Calculations on the reaction Mo(NMe2)4 → C8H23MoN4* + H* (by C-H scission; Mo(NMe2)4 = tetrakis(dimethylamido)molybdenum) on bare W(110) (1.13 nm² cell, gas at 10 Pa) with transition-state theory on optB88-vdW//r2SCAN+rVV10 (remark: r2SCAN+rVV10 missed its lab check on sticking probabilities; a lower, reacted state exists; other bonds change too; the adsorbed molecule has a nearly broken bond; with estimated vibrations) yield a common logarithm of the net per-site reaction rate in s⁻¹ at 150 °C, competition from other reactions ignored of 4.2, a common logarithm of the net per-site reaction rate in s⁻¹ at 250 °C, competition from other reactions ignored of 4.1, a common logarithm of the net per-site reaction rate in s⁻¹ at 350 °C, competition from other reactions ignored of 4.1 and a common logarithm of the net per-site reaction rate in s⁻¹ at 450 °C, competition from other reactions ignored of 4.1.

With transition-state theory on HSE06-D3(BJ)//r2SCAN+rVV10, we obtain for the reaction [C2H3O2]* + CoCp2 → C5H5* + [C2H3O2]Co(C5H5) (CoCp2 = bis(cyclopentadienyl)cobalt) at a full inhibitor layer of acetic acid (bound by AcOH + OH* → C2H3O2* + H2O; 3.4 per nm²), less one molecule per cell, on amorphous SiO₂ with 4.1 OH/nm² (A = 1.45 nm², P = 10 Pa) (remark: not checked against measurements; a higher saddle may lie on the way; from a constrained structure, not a true saddle; one patch of a glass that a learned potential made; the slab has a lower form; with estimated vibrations) a common logarithm of the net per-site reaction rate in s⁻¹ at 150 °C, competition from other reactions ignored of -21.7, a common logarithm of the net per-site reaction rate in s⁻¹ at 250 °C, competition from other reactions ignored of -17.8 and a common logarithm of the net per-site reaction rate in s⁻¹ at 350 °C, competition from other reactions ignored of -15.1.

With transition-state theory on ωB97M-V//r2SCAN+rVV10, we obtain for the reaction Ru(tmm)(CO)3 → Ru(tmm)(CO)2* + CO (Ru(tmm)(CO)3 = tricarbonyl(trimethylenemethane)ruthenium) at a full inhibitor layer of trimethoxy(propyl)silane (bound by Si(nPr)(OMe)3 + H* → SiC5H13O2* + CH4O; 2.5 per nm²), less one molecule per cell, on amorphous HfO₂ with 6.7 OH/nm² (A = 1.19 nm², P = 10 Pa) (remark: not checked against measurements; one patch of a glass that a learned potential made; with estimated vibrations) a common logarithm of the net per-site reaction rate in s⁻¹ at 150 °C, competition from other reactions ignored of -12.9, a common logarithm of the net per-site reaction rate in s⁻¹ at 250 °C, competition from other reactions ignored of -10.5 and a common logarithm of the net per-site reaction rate in s⁻¹ at 350 °C, competition from other reactions ignored of -8.9.

With transition-state theory on rev-vdW-DF2//r2SCAN+rVV10, we obtain for the reaction Hf(NMe2)4 → Hf(NMe2)3* + NMe2* (Hf(NMe2)4 = tetrakis(dimethylamido)hafnium) at a full inhibitor layer of butanal (bound by butanal → C4H7O* + ½ H2; 5.9 per nm²), less one molecule per cell, on clean Mo(110) surface (A = 1.54 nm², P = 10 Pa) (remark: not checked against measurements; from a constrained structure, not a true saddle; the final products' energy is unknown; with estimated vibrations) a common logarithm of the net per-site reaction rate in s⁻¹ at 150 °C, competition from other reactions ignored of -60.2, a common logarithm of the net per-site reaction rate in s⁻¹ at 250 °C, competition from other reactions ignored of -49.9 and a common logarithm of the net per-site reaction rate in s⁻¹ at 350 °C, competition from other reactions ignored of -42.8.

With transition-state theory on HSE06-D3(BJ)//r2SCAN+rVV10, we obtain for the reaction [C2H3O2]* + WF6 → F* + [C2H3O2]WF5* at a full inhibitor layer of acetic acid (bound by AcOH + OH* → C2H3O2* + H2O; 5.4 per nm²), less one molecule per cell, on amorphous Al₂O₃ with 7.2 OH/nm² (A = 1.11 nm², P = 10 Pa) (remark: not checked against measurements; one patch of a glass that a learned potential made; the product can fall back, so it assumes a further step that takes 1 s; the reference layer relaxed to a lower form; the slab has a lower form; with estimated vibrations) a common logarithm of the net per-site reaction rate in s⁻¹ at 250 °C, competition from other reactions ignored of -14.0, a common logarithm of the net per-site reaction rate in s⁻¹ at 400 °C, competition from other reactions ignored of -13.8 and a common logarithm of the net per-site reaction rate in s⁻¹ at 550 °C, competition from other reactions ignored of -13.7.

Calculations on the reaction Ru(tmm)(CO)3 → Ru(tmm)(CO)2* + CO (Ru(tmm)(CO)3 = tricarbonyl(trimethylenemethane)ruthenium) at a full inhibitor layer of (dimethylamino)trimethylsilane (bound by SiMe3(NMe2) + H* → SiC3H9* + C2H7N; 2.5 per nm²) on amorphous Si₂N₂O surface terminated with 1.7 NH₂, 3.4 OH and 3.4 NH groups per nm² (A = 1.18 nm², P = 10 Pa) with transition-state theory on ωB97M-V//r2SCAN+rVV10 (remark: not checked against measurements; a spectator ligand has slipped on or left its metal; from a constrained structure, not a true saddle; its edge-sharing tetrahedra may be unusually reactive; one patch of a glass that a learned potential made; the slab has a lower form; with estimated vibrations) yield a common logarithm of the net per-site reaction rate in s⁻¹ at 150 °C, competition from other reactions ignored of -25.2, a common logarithm of the net per-site reaction rate in s⁻¹ at 250 °C, competition from other reactions ignored of -20.4 and a common logarithm of the net per-site reaction rate in s⁻¹ at 350 °C, competition from other reactions ignored of -17.1.

With transition-state theory on r2SCAN+rVV10, we obtain for the reaction [C4H9S]* + AlMe3 → Me* + [C4H9S]AlMe2 (AlMe3 = trimethylaluminium) at a full inhibitor layer of butanethiol (bound by BuSH → C4H9S* + ½ H2; 6.1 per nm²), less one molecule per cell, on clean Cu(111) surface (A = 1.48 nm², P = 10 Pa) (remark: not checked against measurements; with estimated vibrations) a common logarithm of the net per-site reaction rate in s⁻¹ at 150 °C, competition from other reactions ignored of -8.8, a common logarithm of the net per-site reaction rate in s⁻¹ at 250 °C, competition from other reactions ignored of -7.1 and a common logarithm of the net per-site reaction rate in s⁻¹ at 350 °C, competition from other reactions ignored of -6.0.

Calculations on the reaction BuSH → SBu* + H* (by S-H scission, opening one of the surface's Si-N bonds; BuSH = butanethiol) on a-Si₃N₄ with an areal density of 4.3 per nm² for NH₂ and 4.3 per nm² for NH (A = 1.16 nm², P = 10 Pa) with transition-state theory on rev-vdW-DF2//r2SCAN+rVV10 (remark: this method missed its lab check on sticking probabilities; its edge-sharing tetrahedra may be unusually reactive; one patch of a glass that a learned potential made; the product can fall back, so it assumes a further step that takes 1 s; the slab has a lower form; with estimated vibrations) yield a common logarithm of the net per-site reaction rate in s⁻¹ at 150 °C, competition from other reactions ignored of -7.5, a common logarithm of the net per-site reaction rate in s⁻¹ at 250 °C, competition from other reactions ignored of -8.8, a common logarithm of the net per-site reaction rate in s⁻¹ at 350 °C, competition from other reactions ignored of -9.7 and a common logarithm of the net per-site reaction rate in s⁻¹ at 450 °C, competition from other reactions ignored of -10.3.

Calculations on the reaction Mo(NtBu)2(NMe2)2 → Mo(NtBu)2(NMe2)* + NMe2* (Mo(NtBu)2(NMe2)2 = bis(tert-butylimido)bis(dimethylamido)molybdenum) at a full inhibitor layer of 3-hexyne (bound by hexyne → C6H9* + ½ H2; 2.8 per nm²) on clean (100)-oriented TiN surface (A = 1.78 nm², P = 10 Pa) with transition-state theory on optB88-vdW//r2SCAN+rVV10 (remark: not checked against measurements; a product has no bond to the surface, and might desorb; an unconfirmed saddle; its electronic state is in doubt; other bonds change too; the inhibitors move aside, over an unknown barrier; the product can fall back, so it assumes a further step that takes 1 s; with estimated vibrations) yield a common logarithm of the net per-site reaction rate in s⁻¹ at 150 °C, competition from other reactions ignored of -23.6, a common logarithm of the net per-site reaction rate in s⁻¹ at 250 °C, competition from other reactions ignored of -21.0 and a common logarithm of the net per-site reaction rate in s⁻¹ at 350 °C, competition from other reactions ignored of -20.6.

With transition-state theory on optB88-vdW//r2SCAN+rVV10, we obtain for the reaction O-H* + Hf(OiPr)4 → O-Hf(OiPr)3* + iPrOH (Hf(OiPr)4 = tetraisopropoxohafnium) on OH-terminated a-WO₃ (4.1 OH/nm²) as a model for tungsten native oxide (A = 1.46 nm², P = 10 Pa) (remark: r2SCAN+rVV10 missed its lab check on sticking probabilities; an upper limit; no saddle was found; one patch of a glass that a learned potential made; other bonds change too) a common logarithm of the net per-site reaction rate in s⁻¹ at 150 °C, competition from other reactions ignored of 4.1, a common logarithm of the net per-site reaction rate in s⁻¹ at 250 °C, competition from other reactions ignored of 4.1, a common logarithm of the net per-site reaction rate in s⁻¹ at 350 °C, competition from other reactions ignored of 4.0 and a common logarithm of the net per-site reaction rate in s⁻¹ at 450 °C, competition from other reactions ignored of 4.0.

With transition-state theory on optB88-vdW//r2SCAN+rVV10, we obtain for the reaction Ru(chd)(CO)3 → Ru(chd)(CO)2* + CO (Ru(chd)(CO)3 = tricarbonyl(1,3-cyclohexadiene)ruthenium) on Cu2O(100) with 5.6 bridging OH per nm² (a model of copper's native oxide) (1.43 nm² cell, gas at 10 Pa) (remark: r2SCAN+rVV10 missed its lab check on sticking probabilities) a common logarithm of the net per-site reaction rate in s⁻¹ at 150 °C, competition from other reactions ignored of -6.9, a common logarithm of the net per-site reaction rate in s⁻¹ at 250 °C, competition from other reactions ignored of -5.9, a common logarithm of the net per-site reaction rate in s⁻¹ at 350 °C, competition from other reactions ignored of -5.2 and a common logarithm of the net per-site reaction rate in s⁻¹ at 450 °C, competition from other reactions ignored of -4.6.

Calculations on the reaction Mo(cht)(CO)3 → Mo(cht)(CO)2* + CO (Mo(cht)(CO)3 = tricarbonyl(cycloheptatriene)molybdenum) on AlN(0001) with θ(NH₂) = 0.75 and θ(NH₃) = 0.25 per top-layer Al atom (A = 1.00 nm², P = 10 Pa) with transition-state theory on r2SCAN+rVV10 (remark: this method missed its lab check on sticking probabilities; the polar slab has an unscreened field) yield a common logarithm of the net per-site reaction rate in s⁻¹ at 150 °C, competition from other reactions ignored of -14.1, a common logarithm of the net per-site reaction rate in s⁻¹ at 250 °C, competition from other reactions ignored of -11.6, a common logarithm of the net per-site reaction rate in s⁻¹ at 350 °C, competition from other reactions ignored of -9.9 and a common logarithm of the net per-site reaction rate in s⁻¹ at 450 °C, competition from other reactions ignored of -8.7.

Calculations on the reaction MoCl5 → MoCl4* + Cl* at a full inhibitor layer of butanethiol (bound by BuSH + OH* → C4H9S* + H2O; 4.1 per nm²), less one molecule per cell, on Mo native oxide, modeled as a-MoO₃ with 4.1 OH/nm² (A = 1.46 nm², P = 10 Pa) with transition-state theory on HSE06-D3(BJ)//r2SCAN+rVV10 (remark: not checked against measurements; a product has no bond to the surface, and might desorb; a structure isn't fully relaxed; a surface atom is drawn up, over an unknown barrier; from a constrained structure, not a true saddle; its electronic state is in doubt; may be too low, as electrons probably enter the slab's coarsely sampled conduction band; one patch of a glass that a learned potential made; the product can fall back, so it assumes a further step that takes 1 s; with estimated vibrations) yield a common logarithm of the net per-site reaction rate in s⁻¹ at 250 °C, competition from other reactions ignored of -2.3, a common logarithm of the net per-site reaction rate in s⁻¹ at 400 °C, competition from other reactions ignored of -4.9 and a common logarithm of the net per-site reaction rate in s⁻¹ at 550 °C, competition from other reactions ignored of -6.5.

Calculations on the reaction C3H9OSi* + H2 → C3H10OSi + H* at a full inhibitor layer of (dimethylamino)trimethylsilane (bound by SiMe3(NMe2) + H* → SiC3H9* + C2H7N; 3.9 per nm²) on amorphous Ta2O5 with 4.7 OH per nm² (1.27 nm² cell, gas at 10 Pa) with transition-state theory on optB88-vdW//r2SCAN+rVV10 (remark: r2SCAN+rVV10 missed its lab check on layers' densities and losses; one patch of a glass that a learned potential made; the loss may only thin the layer; the slab has a lower form) yield a common logarithm of the net per-site reaction rate in s⁻¹ at 150 °C, competition from other reactions ignored of -18.2, a common logarithm of the net per-site reaction rate in s⁻¹ at 250 °C, competition from other reactions ignored of -14.0, a common logarithm of the net per-site reaction rate in s⁻¹ at 350 °C, competition from other reactions ignored of -11.3 and a common logarithm of the net per-site reaction rate in s⁻¹ at 450 °C, competition from other reactions ignored of -9.4.

With transition-state theory on rev-vdW-DF2//r2SCAN+rVV10, we obtain for the reaction [C6H6N]* + MoCl5 → Cl* + [C6H6N]MoCl4 at a full inhibitor layer of aniline (bound by aniline + OH* → C6H6N* + H2O; 3.6 per nm²), less one molecule per cell, on native oxide of Co metal (wurtzite CoO(0001) model, 5.7 bridging OH groups per nm²) (A = 1.40 nm², P = 10 Pa) (remark: not checked against measurements; from a constrained structure, not a true saddle; its electronic state is in doubt; other bonds change too; the reference layer relaxed to a lower form; this method nearly closes the oxide's gap; with estimated vibrations) a common logarithm of the net per-site reaction rate in s⁻¹ at 250 °C, competition from other reactions ignored of 4.1.

Calculations on the reaction Hthd → thd* + H* (by O-H scission; Hthd = 2,2,6,6-tetramethyl-3,5-heptanedione (enol)) on clean Ru(0001) surface (A = 1.57 nm², P = 10 Pa) with transition-state theory on rev-vdW-DF2//r2SCAN+rVV10 (remark: this method missed its lab check on sticking probabilities; with estimated vibrations) yield a common logarithm of the net per-site reaction rate in s⁻¹ at 150 °C, competition from other reactions ignored of 4.3, a common logarithm of the net per-site reaction rate in s⁻¹ at 250 °C, competition from other reactions ignored of 4.2, a common logarithm of the net per-site reaction rate in s⁻¹ at 350 °C, competition from other reactions ignored of 4.2 and a common logarithm of the net per-site reaction rate in s⁻¹ at 450 °C, competition from other reactions ignored of 4.2.

Calculations on the reaction Ge-H* + BuSH → Ge-SBu* + H2 (BuSH = butanethiol) on H-terminated Si₀.₅Ge₀.₅(100)-(2×1) (one H per dimer atom) (A = 1.22 nm², P = 10 Pa) with transition-state theory on rev-vdW-DF2//r2SCAN+rVV10 (remark: this method missed its lab check on sticking probabilities; one random arrangement of the alloy; with estimated vibrations) yield a common logarithm of the net per-site reaction rate in s⁻¹ at 150 °C, competition from other reactions ignored of -14.4, a common logarithm of the net per-site reaction rate in s⁻¹ at 250 °C, competition from other reactions ignored of -11.8, a common logarithm of the net per-site reaction rate in s⁻¹ at 350 °C, competition from other reactions ignored of -10.1 and a common logarithm of the net per-site reaction rate in s⁻¹ at 450 °C, competition from other reactions ignored of -8.8.

With transition-state theory on rev-vdW-DF2//r2SCAN+rVV10, we obtain for the reaction Si-H* + SiCl4 → Si-SiCl3* + HCl on hydrogen-terminated silicon (110) surface with one H atom on each topmost Si (A = 1.25 nm², P = 10 Pa) (remark: this method missed its lab check on sticking probabilities; with estimated vibrations) a common logarithm of the net per-site reaction rate in s⁻¹ at 150 °C, competition from other reactions ignored of -27.9, a common logarithm of the net per-site reaction rate in s⁻¹ at 250 °C, competition from other reactions ignored of -22.6, a common logarithm of the net per-site reaction rate in s⁻¹ at 350 °C, competition from other reactions ignored of -18.9 and a common logarithm of the net per-site reaction rate in s⁻¹ at 450 °C, competition from other reactions ignored of -16.2.

Calculations on the reaction Hf(MeCp)2Me2 → Hf(MeCp)2Me* + Me* (Hf(MeCp)2Me2 = dimethylbis(methylcyclopentadienyl)hafnium) on bare Pt(111) (1.07 nm² cell, gas at 10 Pa) with transition-state theory on optB88-vdW//r2SCAN+rVV10 (remark: r2SCAN+rVV10 missed its lab check on sticking probabilities; a lower, reacted state exists; its electronic state is in doubt; with estimated vibrations) yield a common logarithm of the net per-site reaction rate in s⁻¹ at 150 °C, competition from other reactions ignored of 4.1, a common logarithm of the net per-site reaction rate in s⁻¹ at 250 °C, competition from other reactions ignored of 4.1, a common logarithm of the net per-site reaction rate in s⁻¹ at 350 °C, competition from other reactions ignored of 4.0 and a common logarithm of the net per-site reaction rate in s⁻¹ at 450 °C, competition from other reactions ignored of 2.9.